Within r²SCAN, Ta2Co5Ni (Amm2) is found to have a magnetization M of 0.36 Bohr magnetons per atom.
Within r²SCAN, orthorhombic SiAs2 is found to have a bulk modulus B of 18 GPa.
YAl3C3 (P63/mmc) was studied in G0W0 with spin-orbit coupling, where its computed electronic band gap equals 0.67 eV.
SbP5 (P2/m) was studied in r²SCAN+rVV10, where its shear modulus μ equals 16 GPa and its elastic modulus equals 40 GPa.